DFT results

| Formula | Symmetry | System | Theory | Result |
|---|---|---|---|---|
| AlAg2BS4 | C2 | - | DSH | median energy of the optical transitions 7.592 eV |
| Ag2NaKI4 | I222 | - | DFT-PBEsol | median energy of the optical transitions 5.731 eV |
| Be8Se5O3 | Cm | - | DFT-HSE06 | median energy of the optical transitions 8.171 eV |
| InYBi2O6 | Pc | - | DFT-r2SCAN | median energy of the optical transitions 6.739 eV; energy of mixing from BiInO3 and BiYO3 in the Pna21 structure 5.081 meV/atom |
| CuAgHgSiSe2Te2 | Aem2 | - | DFT (LDA) | median energy of the optical transitions 2.771 eV |
| TlHg2CsTe3Se | P1 | - | CAM-B3LYP | median energy of the optical transitions 7.036 eV |
| Ag2CdSnTe3Se | Cm | - | DFT-HSE06 | median energy of the optical transitions 4.499 eV |
| Al4TeSeS2 | Cm | - | HSE06+D3(BJ) | median energy of the optical transitions 6.034 eV |
| LuYSrF8 | C2 | - | DFT-HSE06 | median energy of the optical transitions 15.24 eV; energy of mixing from SrY2F8 and SrLu2F8 in the C2/m structure 0.228 meV/atom |
| Au3Rb2CsSbAs | Cm | - | DFT-HSE06 | median energy of the optical transitions 3.645 eV |
| W3MoS4Se4 | Pm | - | rev-vdW-DF2 | median energy of the optical transitions 4.003 eV; energy of mixing from WSSe and MoSSe in the Pnnm structure -0.994 meV/atom |
| zinc monoselenide | P42/mnm | - | HSE06+BSE | median energy of the optical transitions 4.963 eV |
| Te3SeO8 | Pm | - | HSE06+D3 | median energy of the optical transitions 8.294 eV |
| Bi2SrO6 | P-31m | Nb(Bi) center, with 25% niobium | TASK | median energy of the optical transitions 7.772 eV |
| beta-magnesium molybdate | - | Zn(Mg) center (site 2 of 2), 1 out of 4 | EV93 | median energy of the optical transitions 7.250 eV |
| LiRbCsSb | P21/m | - | revTPSS | median energy of the optical transitions 2.860 eV |